Simulation summary

## A15 AuTa₃, Zn dopant on an Au site (Zn_Au), substituted fraction x = 1/8
GGA-PBEsol results
substitution energy E_sub: 0.27 eV

## TaIr2Cu (I4/mmm), Ru substituting for Ir, 1 in 16
r²SCAN results
substitution energy E_sub: 0.88 eV

## BaUSi2O8 (Cmcm), In substituting for Si, 1 in 4
HSE06 results
remark: doubtful: it includes the strain energy of another functional's geometry
substitution energy E_sub: 7.91 eV

## Al₂C₂Nb₃W (P3m1), P dopant on a C site (P_C) (next to 6 Nb), substituted fraction x = 1/8
GGA-PBEsol results
substitution energy E_sub: 1.62 eV

## Pt₃S₂Se₂Te₂ (P3m1), As dopant on a Se site (As_Se) (site 1 of 2), substituted fraction x = 1/8
r2SCAN+D3(BJ) results
substitution energy E_sub: 0.20 eV

## Ca₂O₄Sn (Pbam), Mn dopant on a Sn site (Mn_Sn), substituted fraction x = 1/8
HSE06 results
substitution energy E_sub: 0.56 eV

## MgPdTi (P4/nmm), Ta dopant on a Ti site (Ta_Ti), substituted fraction x = 1/8
vdW-DF-cx results
remark: doubtful: it includes the strain energy of another functional's geometry
substitution energy E_sub: 0.36 eV

## Cu₃MnTi₈ (P4/mmm), Pt dopant on a Cu site (Pt_Cu) (site 1 of 2), substituted fraction x = 1/12
SevenNet-0 (machine-learned potential) results
substitution energy E_sub: -1.49 eV

## AlCr₃Nb₂ (R-3m), Cd dopant on an Al site (Cd_Al), substituted fraction x = 1/4
r2SCAN+rVV10 results
substitution energy E_sub: 2.47 eV

## Al₂Se₄Zn (I-42m), Mg dopant on an Al site (Mg_Al), substituted fraction x = 1/10
GAM results
substitution energy E_sub: 0.07 eV

## O₆SbSr₃ (R-3), Ta dopant on a Sr site (Ta_Sr) (site 1 of 2), substituted fraction x = 1/12
TM results
remark: doubtful: it includes the strain energy of another functional's geometry
substitution energy E_sub: -7.17 eV

## Al₃AsGaSb₃ (R3m), Sn dopant on a Ga site (Sn_Ga), substituted fraction x = 1/4
GGA-PBEsol results
substitution energy E_sub: 0.86 eV

## C₅Ti₂VZr₂ (R-3m), B dopant on a C site (B_C) (next to 3 Ti and 3 Zr), substituted fraction x = 1/20
GGA-PBEsol results
substitution energy E_sub: 1.03 eV

## Ba2YbNbO6 (Fm-3m), N substituting for O, 1 in 18
SevenNet-l3i5 (machine-learned potential) results
substitution energy E_sub: 4.50 eV

## Ni6SiSb (P4/mmm), Ge substituting for Sb, 1 in 4
HSE06 results
substitution energy E_sub: -0.48 eV

## BaMgAsH (P3m1), S substituting for As, 1 in 9
PET-OMat-S (machine-learned potential) results
substitution energy E_sub: -0.67 eV